With TASK, we obtain for the H interstitial near the SiO₂/4H-SiC(11̄00) interface (0.9 Å into the amorphous SiO2 from interface 1, bonded to 1 O at charge +1, bonded to 1 O at charge -1) (remark: one site in one model; a metastable level in HSE06; the H stays a proton, with its electrons on the stack's own atoms; the same calculation in HSE06 missed its lab check) a +1/0 CTL referenced to the 4H-SiC VBM of 0.92 eV and a 0/-1 CTL referenced to the 4H-SiC VBM of 1.23 eV.